Calculated properties

When BaSrMnWO6 in F-43m, no. 216 (at p = 8 GPa) is calculated with r²SCAN (remark: doubtful: the k-mesh, or the interpolation on it, may be too coarse), the magnetic moment is 0.38 μB/atom.
We ran PET-OMAD-S (machine-learned potential) on ScNb in R-3m, no. 166 and found that its formation energy is 0.21 eV/atom.
When B5P3As2 in R3m, no. 160 (biaxially strained by +2% in the (0001) plane) is calculated with r²SCAN, the volume is 12.9 Å³/atom.
When monoclinic WO3 in P21/c (-2% uniaxial strain along [010]) is calculated with GGA-PBEsol, the longest distance from W to its first shell of neighbours is 2.111 Å and the mean transverse strain is -0.209 %.
When zinc-blende ZnO is calculated with DFT-LDA, the lattice constant a is 4.504 Å, the density is 5.916 g/cm³ and the mean distance to the nearest neighbour is 1.950 Å. In experiments on it, a = 4.463 Å (zinc blende). In experiments on ZnO (P63mc), the density is 5.61 g/cm³ (bulk).
When an ultrathin sheet of NbOBrI (in-plane εxx = εyy = +3%) is calculated with GGA-PBEsol, the electron affinity is 4.14 eV.
When Cs2Pt3S2Se2 in Fmm2, no. 42 (biaxially strained by +2% in the (001) plane) is calculated with RPBE, the theoretical smallest direct gap is 1.597 eV.
We ran PBE+D3(BJ) on In2SeS in Pm and found that its electron effective mass is 0.10 m_e.
When TaNiGa2 in I4/mmm, no. 139 is calculated with SCAN, the volume is 14.3 Å³/atom.
We ran GGA-PBE on Na2O in Pn-3m and found that its density is 1.589 g/cm³, its mean distance to the nearest neighbour is 2.191 Å, its lattice constant a is 5.059 Å and its mean distance from the Na site to its 2 nearest neighbours is 2.191 Å. In experiments on Na2O (Fm-3m), the density is 2.39 g/cm³ (298 K).
We ran GGA-PBEsol on YSc2InN4 in I-4m2 and found that its formation energy is -1.42 eV/atom.
We ran GGA-PBE on Pb2ZrTiO6 in P4mm (-3% biaxial strain in the (001) plane) and found that its strain normal to the (001) plane is 9.366 %.
We ran GGA-PBEsol on CuInGeSe4 in I-4 (+1% biaxial strain in the (001) plane) and found that its volume is 25.0 Å³/atom.
When GeScSbTe4 in R3m, no. 160 is calculated with rVV10, the volume is 31.2 Å³/atom.
When cubic perovskite lead metastannate in Pm-3m, no. 221 is calculated with GGA-PBEsol (remark: doubtful), the hole mass (harmonic mean over directions) is 1.424 m_e.
We ran AM05 on PtNi6 in C2/m, no. 12 (ferromagnetic) and found that its density of states within about 0.4 eV of the Fermi level is 1.563 states/eV per atom, its spin polarisation near the Fermi level is -57.93 % and its largest spin moment on one atom is 0.650 μB.